DFT results

Ca2TiWO6 [P21/c] / r2SCANh / calculated band gap 0.57 eV
chalcopyrite ZnGeSb₂ / HSEsol / calculated band gap 0.61 eV
BiScO4 [P2/c] / DD-RSH-CAM with spin-orbit coupling / calculated band gap 3.47 eV
Hf₂Ba₃O₇ [I4/mmm] / HSE06 / calculated band gap 5.18 eV
NaOCN [R3m] / GW (G₀W₀@r2SCAN) / calculated band gap 8.28 eV
Cs2O2 [Immm], no spin / r2SCAN+U / calculated band gap 2.14 eV
Cs2SiS3 [C2/m] / DD-RSH-CAM with spin-orbit coupling / calculated band gap 5.47 eV
MgBi₂Te₄ [R-3m] / HSE06 / calculated band gap 1.18 eV
HgCu₂GeTeSe₃ [Cm] / HSE06 / calculated band gap 0.45 eV
TaTi₇Zn₈F₄₈ [R-3] / r2SCAN0 / calculated band gap 0.00 eV
Mg2C [Fm-3m], start: r²SCAN / GW (G₀W₀@r2SCAN) / calculated band gap 1.65 eV
ScBiSe₃ [P2₁/m] / HSE06 / calculated band gap 1.54 eV
CaAg7(P2O7)4 [C2] / HSE06 / calculated band gap 1.86 eV
zinc-blende AlP, no spin / r2SCAN / calculated band gap 1.93 eV [experiment: AlP (F-43m): band gap 2.52 eV (0 K, indirect)]
Mn₂NdGe₂ [I4/mmm] / r2SCAN (remark: 4f levels left out) / calculated band gap 0.00 eV
AlCdCuTe₃ [I-42d] / HSE06 / calculated band gap 1.84 eV
Ga₃Sc₁₀Sb₃ [P-62m] / r2SCAN / calculated band gap 0.00 eV
Li3ScCl6 [C2] / HSE06 / calculated band gap 5.54 eV
Ni₂₁U₂B₆ [Fm-3m] / r2SCAN / calculated band gap 0.00 eV
ZnRb₂GeTe₄ [I-42m] / HSE06 / calculated band gap 1.40 eV
AgCuCdSnTe4 [I-4] / HSE06 / calculated band gap 0.61 eV
CsDyZnTe3 [Cmcm] / HSE06 (remark: 4f levels left out) / calculated band gap 2.13 eV [experiment: band gap 2.12 eV (orthorhombic, approximate)]
Nb₂CeSr₂N₆ [I4/mmm] / HSE06 / calculated band gap 1.61 eV
Ag2InGaO4 [P2/m] / HSE06 / calculated band gap 1.68 eV
GaCa₃N₃ [P6₃/m] / HSE06 / calculated band gap 1.86 eV
K₂O₂ [Cmce], start: r²SCAN / GW (G₀W₀@r2SCAN) / calculated band gap 5.41 eV
ZnBa₂N₂ [I4/mmm] / HSE06 / calculated band gap 1.28 eV
δ-SnAu / HSE06 / calculated band gap 0.00 eV [experiment: band gap 0 eV (B8_1, a metal, no gap)]
Ni₂CaF₆ [Pbcn] / r2SCAN / calculated band gap 3.30 eV
L12 Ni₃Ge [Pm-3m] / PBEsol / calculated band gap 0.00 eV
Al₂CaO₄ [Cmcm] / HSE06 / calculated band gap 6.27 eV
Ga₁₅YAs₁₂P₄ [R3m] / r2SCANh / calculated band gap 1.74 eV